According to rev-vdW-DF2, SiClF2* → SiClF* + F* on the Si-terminated NbSi2(10-12) surface (remark: this method missed its lab check) has a barrier height from the adsorbed reactant to the transition state of 0.27 eV.